Formula	Space group	Theory	Result
Ti3SIBr6	P3m1	r2SCAN+U+rVV10 shifted to the HSE06 gap	RI (long-wavelength limit) 2.22; ε∞ 4.92; optical constant n at 589 nm 2.46; optical birefringence (λ → ∞) 0.151; birefringence Δn at 589 nm 0.342; threshold energy for direct absorption of 1 per micrometer 2.17 eV
K2PtO2	Cmc2_1	r2SCAN shifted to the HSE06 gap	RI (long-wavelength limit) 1.98; ε∞ 3.91; optical constant n at 589 nm 2.03; optical birefringence (λ → ∞) 0.185; birefringence Δn at 589 nm 0.208; Abbe number (νd) 27
SrPt(PO4)2	C2/c	r2SCAN shifted to the HSE06 gap	RI (long-wavelength limit) 1.86; ε∞ 3.45; optical constant n at 589 nm 1.90; optical birefringence (λ → ∞) 0.074; birefringence Δn at 589 nm 0.084; Abbe number (νd) 27
Cs2SiB4O9	C2	r2SCAN shifted to the HSE06 gap	RI (long-wavelength limit) 1.58; ε∞ 2.48; optical constant n at 589 nm 1.59; optical birefringence (λ → ∞) 0.022; birefringence Δn at 589 nm 0.022; Abbe number (νd) 79